First-principles data

AlN (aluminum nitride) (P63mc), ordered alloy with Mg substituting for 1 of 8 Al atoms, WZ structure, P3m1 Al7MgN8 cell, charge state q = 0, (10-10)[-12-10] shear loading, other σij = 0
functional: r2SCAN
stored elastic energy under 21% shear deformation: 123.2 meV atom⁻¹
stored elastic energy under 22.8% shear deformation: 140.9 meV atom⁻¹
stored elastic energy under 24.5% shear deformation: 158.3 meV atom⁻¹

GaAs (gallium arsenide) (F-43m), ordered alloy with Zn substituting for 1 of 8 Ga atoms, neutral Ga7ZnAs8 supercell, space group F-43m, (111)[11-2] shear, all other stress components relaxed
functional: r2SCAN
stored elastic energy under 21% shear deformation: 81.5 meV atom⁻¹
stored elastic energy under 24.5% shear deformation: 107.7 meV atom⁻¹
stored elastic energy under 28% shear deformation: 136.0 meV atom⁻¹
stored elastic energy under 31.5% shear deformation: 166.0 meV atom⁻¹
stored elastic energy under 35% shear deformation: 197.3 meV atom⁻¹
stored elastic energy under 38.5% shear deformation: 229.0 meV atom⁻¹

GaN (gallium nitride) (P63mc), ordered alloy with In substituting for 1 of 2 Ga atoms, wurtzite-type, uncharged GaInN2 cell with P3m1 symmetry, In ordered into full (0001) monolayers, shear plane (10-10), shear direction [-12-10], stress-free in all other components
functional: r2SCAN
stored elastic energy under 21% shear deformation: 121.6 meV atom⁻¹
stored elastic energy under 24.5% shear deformation: 157.8 meV atom⁻¹
stored elastic energy under 28% shear deformation: 194.5 meV atom⁻¹
stored elastic energy under 31.5% shear deformation: 229.3 meV atom⁻¹